Computed values

[r²SCAN] GaV₄C₂P (P-6m2): elastic stiffness C11 = 361 GPa, elastic stiffness C12 = 93.9 GPa, elastic stiffness C13 = 148 GPa, elastic stiffness C33 = 347 GPa, elastic stiffness C44 = 178 GPa
[r²SCAN] RhCr₃P₄ (Pm): on-site magnetic moment m_Rh = 0.11 Bohr magnetons
[r²SCAN] Ca5RhAu4 (P4/mmm): average Bader charge of Ca = 1.36 e, average Bader charge of Rh = -1.46 e, average Bader charge of Au = -1.34 e
[r²SCAN] CuNi (Pnma): Ni 3d PDOS per atom integrated over occupied states = 8.9, normalized first moment of the occupied Ni 3d projected density of states about EF = -1.80 eV, Cu 3d PDOS per atom integrated over occupied states = 9.8, normalized first moment of the occupied Cu 3d projected density of states about EF = -3.03 eV
[r²SCAN+rVV10] Nb3Br7Cl (P3m1): volume per atom = 25 A^3/atom
[r²SCAN] Al₅GaZr₂ (Pbam): wavelength of the reflectance dip = 560 nm, reflectance at the dip = 44 %
[r²SCAN] CsNa2CuO2 (Pnnm): Cs 5p PDOS per atom integrated over occupied states = 5.9, occupied Cs 5p band centre relative to the VBM = -8.90 eV, Cu 3d PDOS per atom integrated over occupied states = 9.5, occupied Cu 3d band centre relative to the VBM = -1.73 eV, O 2p PDOS per atom integrated over occupied states = 5.3, occupied O 2p band centre relative to the VBM = -2.21 eV
[r²SCAN] KRu2P2 (I4/mmm), 99Ru Mössbauer spectrum: δIS (Ru, rel. to Ru metal) = -0.40 mm/s, quadrupole coupling eQV_zz at the Ru site = 0.58 mm/s, electric field gradient Vzz at Ru = 7.47 ×10²¹ V/m², (Vxx − Vyy)/Vzz at the Ru site = 0.00
[r²SCAN] ZrTi2Pd4P4 (Pm): lightness (L*) = 76, a* value = 0.00, CIE b* = 2, chroma (C*ab) = 2
[r²SCAN] CrSrTeO₆ (P-31c): bulk modulus B0 = 105 GPa
[HSE06] GaPSe₄ (I-4): calculated smallest valence-to-conduction band separation at the same k-point = 2.83 eV, calculated Eg (with SOC) = 2.24 eV
[r²SCAN] GaNiIr₂ (Fm-3m): density of states at the Fermi level = 0.74 per eV per atom